[r2SCAN] GeMoSi2Te3O2F16 [C2]: electronic dielectric permittivity εel (r2SCAN meta-GGA) = 3.03
[HSE06] AgCuZnSiS₄ [I4̄]: E_f = -0.64 eV atom⁻¹
[BEEF-vdW] PmAlO₃ [Pnma]: mean atomic volume = 10.9 Å³ per atom
[r2SCAN+U] Ti7V8BO28 [P1]: bulk modulus K = 138 GPa
[r2SCAN] ordered Cd₀.₂₅Zn₀.₇₅O [Cmcm]: E_f = -1.48 eV atom⁻¹
[r2SCAN] NaAuIn₃Pb [P4/nmm], point defect Hᵢ: binding energy Eb of one inserted H atom = -0.73 eV, ΔV on adding one H atom = 6.0 Å³, net spin moment change of the simulation cell after inserting one hydrogen atom = 0.00 μB
[r2SCAN] Zr3P2S2 [Cmmm]: mean atomic volume = 20.3 Å³ per atom
[r2SCAN] RbIrGe [P4/nmm]: bulk modulus K = 12 GPa
[r2SCAN+rVV10] Sc₃Nb₂Bi₃(112̄0) [P6₃/mcm]: WF = 3.42 eV
[HSE06] RbScTe₂ [R3̄m]: calculated smallest direct band-gap energy Eg,dir = 2.27 eV, calculated SOC-corrected band gap = 1.27 eV
[r2SCAN] Co₁₆Si₁₅As [R3]: bulk modulus K = 215 GPa
[r2SCAN] Sr₁₂GdBi₁₀Cu₁₂ScS₃₆ [Pm]: density = 5.46 g/cc, cohesive energy (E_coh) = 4.04 eV atom⁻¹
[r2SCAN] Ag₂HgGeS₄ [Pc]: magnetic moment per atom = 0.00 μ_B/atom
[r2SCAN] WNi₁₃Pd₂Al₄ [P4/m]: shear modulus = 96 GPa, Young's modulus (Y) = 250 GPa
[r2SCAN+rVV10] NaTa(BO₃)₂(0001) [R3̄]: semilocal IP = 5.89 eV, CBM depth below vacuum (semi-local functional) = 1.36 eV
[r2SCAN] W₂SiB₂(111) [Pmmn]: E_surf = 1.61 J/m²
[r2SCAN+rVV10] SrAu₂SnSe₄(001) [I222] (remark: the crystal distorts in a learned potential): CBM depth below vacuum (semi-local functional) = 4.76 eV, semilocal IP = 5.62 eV
[HSE06] CuHgBe2InTe5 [P21]: mean atomic volume = 27.7 Å³ per atom
[r2SCAN+rVV10] Ba₇Cu₂Bi [Cmc2₁]: density = 4.83 g/cc, signed distance to the hull of all other phases (positive above) = 68 meV per atom, cohesive energy (E_coh) = 2.89 eV atom⁻¹, DOS at EF = 0.73 per eV per atom
[r2SCAN+rVV10] GaThTe₃ [R3̄]: density = 6.36 g/cc, signed distance to the hull of all other phases (positive above) = 125 meV per atom, cohesive energy (E_coh) = 4.28 eV atom⁻¹
[r2SCAN+rVV10] Cu₃PaTe₄(100) [P4̄3m]: VBM depth below vacuum = 4.75 eV
[the study of doping limits (r2SCAN+rVV10, against HSE06's band edges)] chalcopyrite CuBSe2 [I-42d]: p-type doping limit relative to the valence band maximum = -1.02 eV, n-type pinning energy below the CBM = 1.83 eV
[optB86b-vdW] CsTi₂Ta₂Ru₇Sb₆ [I4̄m2]: density = 9.05 g/cc, signed distance to the hull of all other phases (positive above) = 117 meV per atom, DOS at EF = 0.52 per eV per atom
[r2SCAN] Sc₂Ta₃Hg₂C₄ [R3̄m]: density = 11.53 g/cc, signed distance to the hull of all other phases (positive above) = 12 meV per atom, cohesive energy (E_coh) = 6.43 eV atom⁻¹, DOS at EF = 0.50 per eV per atom